{"formula": "Mg2Sc2Rh3", "sg": "R-3m", "xc": "rSCAN", "remark": "doubtful: it includes the strain energy of another functional's geometry", "formation energy per atom [eV atom⁻¹]": -0.71}
{"formula": "Mg2CdHgTe4", "sg": "I-4", "xc": "HSE06", "mean atomic volume [Å^3/atom]": 34.5}
{"formula": "In5PdSc", "sg": "P4/mmm", "xc": "HSE06", "remark": "doubtful: the k-mesh, or the interpolation on it, may be too coarse", "electronic density of states near the Fermi level (within about 0.2 eV) [states/eV per atom]": 0.374}
{"formula": "Ga3AlPN3", "sg": "Pm", "xc": "PBEsol", "lowest zone-center optical phonon frequency (negative if imaginary) [cm⁻¹]": 90.82}
{"formula": "In4AlP4Sb", "sg": "Imm2", "xc": "r2SCAN+rVV10", "mean atomic volume [Å^3/atom]": 26.0}
{"formula": "Hf2Ti2CN", "sg": "Pm", "xc": "WC", "calculated E_gap [eV]": 0.00}
{"formula": "2H-YCuO2", "sg": "P63/mmc", "xc": "PBEsol", "remark": "without LO-TO splitting", "highest-frequency Γ mode without LO–TO splitting [cm⁻¹]": 730}
{"formula": "FeGaLa2O6", "sg": "R-3", "xc": "r2SCAN+rVV10", "remark": "not the ground state", "formation energy per atom [eV atom⁻¹]": -2.93}